{"formula": "FrRbK2Cl4", "sg": "P2/m", "xc": "rSCAN", "volume [Å³ per atom]": 35.6}
{"formula": "o-HfO2", "sg": "Pca21", "case": "+1.12% [010]/[001] shear strain", "xc": "SevenNet-l3i5+D3(BJ) (machine-learned potential)", "energy relative to the unstrained cell [meV/atom]": 0.360, "shear stress [GPa]": 0.931}
{"formula": "CuNCO", "sg": "Cm", "case": "uniaxially strained by +2.4% along [010]", "xc": "DFT (r2SCAN)", "longest distance from O to its first shell of neighbours [Å]": 1.194}
{"formula": "Nb5CoRu5Pt", "sg": "Imm2", "xc": "DFT (r2SCAN)", "energy of formation [eV per atom]": -0.27}
{"formula": "Sr2TeSe2", "sg": "I4/mmm", "case": "at 3 GPa", "xc": "DFT-PBEsol", "mean electron mass [electron masses]": 0.30}
{"formula": "BaSr2Cu4", "sg": "Immm", "xc": "HISS", "calculated band gap [eV]": 0.00}
{"formula": "AuAlSe2", "sg": "R-3m", "xc": "DFT-PBEsol", "energy of formation [eV per atom]": -0.49}
{"formula": "SrLaGaO4", "sg": "I4mm", "xc": "DFT-PBEsol", "volume [Å³ per atom]": 13.1}
{"formula": "MgMnF6", "sg": "Fm-3m", "case": "spins up-up-down-down", "xc": "HSE12", "net moment [μB per atom]": 0.00}
{"formula": "TaVGe (tantalum vanadium germanide)", "sg": "Imma", "xc": "hybrid DFT (HSE06)", "bulk modulus [GPa]": 211}
{"formula": "CsMg2Cd2As3 (cesium magnesium cadmium arsenide)", "sg": "P4mm", "xc": "v2-sregTM", "remark": "doubtful", "mean electron mass [electron masses]": 0.36}
{"formula": "MgVCo4Ga2", "sg": "P4/mmm", "xc": "MS0", "remark": "doubtful", "net moment [μB per atom]": 0.22}
{"formula": "Li2AgCl (lithium silver chloride)", "sg": "Cmcm", "xc": "GAM", "energy of formation [eV per atom]": -0.75}
{"formula": "Rh5PtNi4", "sg": "P3m1", "xc": "DFT (r2SCAN)", "density of states within about 0.2 eV of the Fermi level [states/eV per atom]": 1.226, "spin polarisation near the Fermi level [%]": -17.87, "largest spin moment on one atom [μB]": 0.974}
{"formula": "PbGe2Cl6", "sg": "C2/m", "xc": "LMBJ", "mean electron mass [electron masses]": 0.68}
{"formula": "GaScO3 (gallium scandium oxide)", "sg": "R3m", "xc": "DFT-PBEsol", "volume [Å³ per atom]": 11.6}
{"formula": "Co4CdIn3 intermetallic", "sg": "P4/mmm", "xc": "hybrid DFT (HSE06)", "density of states within about 0.2 eV of the Fermi level [states/eV per atom]": 0.244, "shear modulus (Hill average) [GPa]": 79.00, "Young's modulus (Hill average) [GPa]": 200.6, "elastic constant C11 [GPa]": 227.0, "elastic constant C12 [GPa]": 106.4, "elastic constant C13 [GPa]": 103.8}
{"formula": "BiAsS3", "sg": "R3m", "case": "constrained to the BiAsSe3 lattice", "xc": "LDA (VWN)", "calculated smallest direct gap [eV]": 0.634}
{"formula": "Pb2Mg2SnSe5", "sg": "R3m", "xc": "PET-MAD-S 1.6 (machine-learned potential)", "remark": "without LO-TO splitting", "top optical phonon [cm⁻¹]": 274}
{"formula": "CsGeSbBr6", "sg": "P312", "xc": "GW (G0W0 from r2SCAN)", "calculated smallest direct gap [eV]": 4.388}
{"formula": "Ga5PAs3Sb", "sg": "Imm2", "xc": "DFT-PBEsol", "shear modulus (Hill average) [GPa]": 41.41, "Young's modulus (Hill average) [GPa]": 103.1, "Poisson's ratio (Hill average)": 0.245, "Vickers hardness (empirical estimate) [GPa]": 6.253, "longitudinal speed of sound in a polycrystal [km/s]": 4.860}
{"formula": "LaCoIr intermetallic", "sg": "Imma", "case": "at 20 GPa", "xc": "MACE-MPA-0 (machine-learned potential)", "volume [Å³ per atom]": 16.0}
{"formula": "TlSe-type InGaSe2", "case": "initial space group P4/ncc", "xc": "SCAN", "density of states within about 0.4 eV of the Fermi level [states/eV per atom]": 0.138}
{"formula": "C10H6Br2AgAt4N2", "sg": "P-1", "case": "at 1 GPa", "xc": "r2SCAN+D3(BJ)", "calculated band gap [eV]": 0.00}